At the revPBE level, the (111) surface of L12 TiZn3 [Pm-3m] (8.9 Å film) shows a surface energy of 1.5 J/m2. According to r²SCAN, the (100) surface plane of ordered Ge0.5Si0.5O2 [Cmmm, no. 65] (12.1 Å thin film) (remark: doubtful: it includes the strain energy of another functional's geometry) has a surface energy of 1.4 J/m2. At the PET-OMat-S (machine-learned potential) level, the (110) surface plane of RuMoSi [F-43m, no. 216] (8.1 Å thin film) shows a surface energy of 2.3 J/m2. At the LAK level, the (110) surface of YLuN2 [P4/mmm] (7.1 Å film) (remark: doubtful: it includes the strain energy of another functional's geometry) shows a surface energy of 1.0 J/m2. At the GGA-PBE level, the (110) surface plane of TlKI2 [P4/mmm, no. 123] (15.3 Å thin film) shows a surface energy of 0.1 J/m2. At the GGA-PBEsol level, the (100) surface plane of BiSbSe3 [Pnma, no. 62] (17.4 Å thin film) shows a surface energy of 0.1 J/m2. At the GGA-PBEsol level, the (11-20) surface plane of GaScMgO4 [R3m, no. 160] (8.2 Å thin film) (remark: doubtful: the cells may differ in a second way, such as a distortion that only some of them made, so their differences needn't come from the stated change) shows a surface energy of 1.2 J/m2. At the PET-OMAD-S (machine-learned potential) level, the (100) surface plane of Bi2O2Se [I4/mmm, no. 139] (3.9 Å thin film) shows a surface energy of 0.4 J/m2. According to GGA-PBEsol, the (11-20) surface plane of AlWN2 [P3m1, no. 156] (7.4 Å thin film) has a surface energy of 1.5 J/m2. According to GGA-PBE, the (11-20) surface of Nb3W2Mo [P3m1] (6.8 Å film) has a surface energy of 2.7 J/m2. According to GGA-PBE, the (100) surface plane of NbNO [I41md, no. 109] (5.9 Å thin film) (remark: doubtful: it includes the strain energy of another functional's geometry) has a surface energy of 0.7 J/m2. According to r2SCAN+D3(BJ), the (110) surface of LuAuSn [F-43m] (11.6 Å film) (remark: doubtful: it includes the strain energy of another functional's geometry) has a surface energy of 1.6 J/m2.